First-principles data

We ran PBE on the (110) surface of As1 In3 P2 in P4mm (t_film = 5.6 Å) (remark: doubtful: the k-mesh, or the interpolation on it, may be too coarse) and found that its mean distance to the nearest neighbour is 2.605 Å, its distance between the film's outermost nuclei is 3.395 Å and its shortest distance between two atoms is 2.375 Å.
We ran r2SCAN on the (010) surface of Al1 Ga2 In1 P4 in Cm (t_film = 3.9 Å) and found that its mean distance to the nearest neighbour is 2.310 Å, its distance between the film's outermost nuclei is 2.666 Å and its shortest distance between two atoms is 2.279 Å.
We ran PBEsol on the (100) surface of bct Sn in I4/mmm (t_film = 11.9 Å) and found that its mean distance to the nearest neighbour is 3.171 Å, its distance between the film's outermost nuclei is 9.678 Å and its shortest distance between two atoms is 3.145 Å.
When the (001) surface of Hf1 O2 in Pbca (t_film = 5.1 Å) is calculated with PBE, the mean distance to the nearest neighbour is 2.020 Å, the distance between the film's outermost nuclei is 4.263 Å and the shortest distance between two atoms is 1.956 Å.
When the (10-10) surface of N3 Nb1 Ta2 in P-62c (t_film = 9.0 Å) is calculated with PBEsol, the mean distance to the nearest neighbour is 2.026 Å, the distance between the film's outermost nuclei is 8.016 Å and the shortest distance between two atoms is 1.957 Å.
We ran PBEsol on the (0001) surface of hcp Au (t_film = 12.2 Å) and found that its mean distance to the nearest neighbour is 2.877 Å, its distance between the film's outermost nuclei is 9.640 Å and its shortest distance between two atoms is 2.877 Å.
When the (010) surface of Ag1 Cu1 O2 in C2/m (t_film = 7.1 Å) is calculated with PBE, the mean distance to the nearest neighbour is 1.939 Å, the distance between the film's outermost nuclei is 5.503 Å and the shortest distance between two atoms is 1.839 Å.
When the (11-20) surface of Al1 Ga3 Sb4 in P3m1 (t_film = 10.8 Å) is calculated with PBEsol, the mean distance to the nearest neighbour is 2.632 Å, the distance between the film's outermost nuclei is 9.168 Å and the shortest distance between two atoms is 2.603 Å.
We ran PBEsol on the (010) surface of As4 Ga3 In2 Sb1 in Cm (t_film = 4.2 Å) and found that its mean distance to the nearest neighbour is 2.476 Å, its distance between the film's outermost nuclei is 3.071 Å and its shortest distance between two atoms is 2.412 Å.
We ran PBEsol on the (10-10) surface of Co1 Cu1 in P6_3/mmc (t_film = 6.4 Å) and found that its mean distance to the nearest neighbour is 2.407 Å, its distance between the film's outermost nuclei is 5.084 Å and its shortest distance between two atoms is 2.320 Å.
When the (100) surface of Gd1 Pd1 Ru1 Si2 in I-4m2 (t_film = 4.1 Å) is calculated with PBE, the mean distance to the nearest neighbour is 2.438 Å, the distance between the film's outermost nuclei is 2.429 Å and the shortest distance between two atoms is 2.355 Å.
We ran PBE on the (010) surface of KLiAu2S2 in Amm2 (8.8 Å film) (remark: doubtful: the cells may differ in a second way, such as a distortion that only some of them made, so their differences needn't come from the stated change) and found that its mean distance to the nearest neighbour is 2.489 Å, its distance between the film's outermost nuclei is 6.599 Å and its shortest distance between two atoms is 2.316 Å.
We ran rev-vdW-DF2 on a 2D form of Bi2 Ge1 Te4 in R3m (thickness of 2 layers) and found that its mean distance to the nearest neighbour is 3.034 Å, its height between the outermost atoms is 25.31 Å and its mean spacing of the layers is 14.04 Å.
When the (010) surface of Ag1 Al5 Cu4 in Cm (t_film = 8.2 Å) is calculated with PBEsol, the mean distance to the nearest neighbour is 2.483 Å, the distance between the film's outermost nuclei is 6.380 Å and the shortest distance between two atoms is 2.398 Å.
When a (0001) film of K (about 8 Å thick, with Na for the outermost K) is calculated with PBE, the mean distance to the nearest neighbour is 3.614 Å and the height between the outermost atoms is 2.404 Å.
When the (110) surface of PtPdZn2 in Pmmm (4.4 Å film) is calculated with PBEsol, the mean distance to the nearest neighbour is 2.598 Å, the distance between the film's outermost nuclei is 2.485 Å and the shortest distance between two atoms is 2.594 Å.
When the (111) surface of fluorite-type CoSi2 in Fm-3m (9.2 Å film) is calculated with PBEsol, the mean distance to the nearest neighbour is 2.287 Å, the distance between the film's outermost nuclei is 7.599 Å and the shortest distance between two atoms is 2.271 Å.
When the (010) surface of Nb2AsP in Pc (9.6 Å film) is calculated with PBE, the mean distance to the nearest neighbour is 2.519 Å, the distance between the film's outermost nuclei is 8.819 Å and the shortest distance between two atoms is 2.400 Å.
When the (100) surface of Hg1 Se1 Te2 Zn2 in Imm2 (t_film = 6.4 Å) is calculated with PBEsol, the mean distance to the nearest neighbour is 2.548 Å, the distance between the film's outermost nuclei is 4.974 Å and the shortest distance between two atoms is 2.401 Å.
We ran PBE on the (110) surface of Ag1 Li2 Sn1 in Fm-3m (t_film = 9.2 Å) and found that its mean distance to the nearest neighbour is 2.866 Å, its distance between the film's outermost nuclei is 7.852 Å and its shortest distance between two atoms is 2.861 Å.
We ran PBEsol on the (010) surface of NbW in Cmme (9.1 Å film) and found that its mean distance to the nearest neighbour is 2.720 Å, its distance between the film's outermost nuclei is 6.838 Å and its shortest distance between two atoms is 2.676 Å.
We ran LDA on the (001) surface of Pt (t_film = 3.9 Å) and found that its mean distance to the nearest neighbour is 2.680 Å, its distance between the film's outermost nuclei is 1.845 Å and its shortest distance between two atoms is 2.680 Å.
When the (11-20) surface of Hg5S3Se2 in R3m (6.4 Å film) is calculated with PBEsol, the mean distance to the nearest neighbour is 2.513 Å, the distance between the film's outermost nuclei is 4.761 Å and the shortest distance between two atoms is 2.410 Å.
We ran PBE on a (100)-cut slab of Mo1 Si4 W1 (~8 Å thick ({001} of the parent tetragonal lattice), outermost Si replaced by As) and found that its mean distance to the nearest neighbour is 2.631 Å, its height between the outermost atoms is 6.847 Å and its distance from a replaced site to the nearest atom of the rest of the film is 2.696 Å.
We ran rev-vdW-DF2 on a 2D form of α-SnSe (thickness of 3 layers) and found that its mean distance to the nearest neighbour is 2.758 Å, its height between the outermost atoms is 14.59 Å and its mean spacing of the layers is 5.826 Å.
When the (10-10) surface of Ag1 Ge1 Sc1 in P-62m (t_film = 15.7 Å) is calculated with PBEsol, the mean distance to the nearest neighbour is 2.670 Å, the distance between the film's outermost nuclei is 14.60 Å and the shortest distance between two atoms is 2.577 Å.
We ran r2SCAN on the (11-20) surface of As1 In2 P1 in R-3m (t_film = 7.8 Å) and found that its mean distance to the nearest neighbour is 2.632 Å, its distance between the film's outermost nuclei is 6.201 Å and its shortest distance between two atoms is 2.603 Å.
We ran PBE on the (11-20) surface of Mg1 Te3 Zn2 in P3m1 (t_film = 6.7 Å) and found that its mean distance to the nearest neighbour is 2.654 Å, its distance between the film's outermost nuclei is 4.970 Å and its shortest distance between two atoms is 2.610 Å.
When the (11-20) surface of Ga4 In1 Sb5 in R3m (t_film = 6.6 Å) is calculated with PBEsol, the mean distance to the nearest neighbour is 2.665 Å, the distance between the film's outermost nuclei is 5.235 Å and the shortest distance between two atoms is 2.630 Å.
When the (11-20) surface of Co1 Ni1 Pt2 Si2 in R3m (t_film = 3.9 Å) is calculated with PBE, the mean distance to the nearest neighbour is 2.268 Å, the distance between the film's outermost nuclei is 2.552 Å and the shortest distance between two atoms is 2.203 Å.
We ran PBEsol on the (110) surface of Al1 Cu1 in P4/mmm (t_film = 11.8 Å) and found that its mean distance to the nearest neighbour is 2.559 Å, its distance between the film's outermost nuclei is 10.10 Å and its shortest distance between two atoms is 2.501 Å.
When a sheet of Mo3S4Se2 in Cm (2 layers) is calculated with PBE+D3(BJ), the mean distance to the nearest neighbour is 2.427 Å, the height between the outermost atoms is 9.473 Å and the mean spacing of the layers is 6.177 Å.